1. single Nb_Si defect 4.5 Å beneath the Si-terminated IrSi(011) surface, axes b < a < c: rev-vdW-DF2 (remark: a whole plane shifted sideways, so it may depend on the slab's size) height h of Nb above the top atoms of the bare surface -4.52 Å, Δr(Nb) relative to the lattice site 0.61 Å, d_min(Nb–Ir) 2.47 Å, d_min(Nb–Si) 2.90 Å, atoms-in-molecules (AIM) charge of niobium 1.46 e, greatest distance moved by a host atom 0.65 Å